We ran r²SCAN+rVV10 on polar o-Hf0.75Zr0.25O2 with 12.5% of the cations replaced by Sc and 3.12% of the O sites left vacant as compensation (fully relaxed, single Hf21Zr7Sc4O62 SQS) and found that its average Bader charge per Sc atom is 2.12 e, its average Bader charge per Hf atom is 2.72 e, its average Bader charge per Zr atom is 2.69 e and its average Bader charge per O atom is -1.36 e.